Computed values

According to SCAN, V3MoSe2Te6 in P3m1 (on the lattice of W3MoSe2Te6) has a DOS within ~0.4 eV of EF of 0.381 states/eV per atom, a spin polarization near the Fermi level of 13.46 % and a highest spin moment of any atom of 1.308 μ_B.